Simulation summary

Compound  System  Method  Remark  Interfacial Hf–Ti contact density (Hf in the film, Ti in the electrode) [per nm²]  Minimum distance between Hf in the film and Ti in the electrode [Å]  Mean separation of film Hf and electrode Ti atoms in contact across the interface [Å]
orthorhombic (Pca2_1) Hf0.5Zr0.5O2(001) ferroelectric capacitor with Ti-terminated TiN(111) electrodes at zero bias  8 cation planes thick, ordered alloy, rock-salt TiN strained to fit the film, abrupt single-domain model, polarization counted from cubic fluorite, with 1/2 H added for each outermost cation at its top interface, polarized toward the top interface, at the interface that the polarization points away from  r²SCAN+rVV10  not checked against measurements  13.9  2.95  3.47